DFT results

With HSE06, we obtain for Au2Nb2Rh (Immm) a N(E) within ~0.4 eV of E_F of 0.560 states/eV per atom.